Calculated properties

At the DFT-PBEsol level, interstitial argon in monoclinic hafnium oxide (lowest-energy state along the hop path) (remark: not checked against measurements) shows a lowest principal value of the force dipole tensor at defect charge q = 0 (positive when it dilates the crystal) of 11.7 eV, a P2 (q = 0), elastic dipole tensor eigenvalue with P1 ≤ P2 ≤ P3 (positive for expansion) of 15.1 eV and a maximum eigenvalue of the elastic dipole tensor Pij for q = 0 (positive = expansive) of 17.9 eV.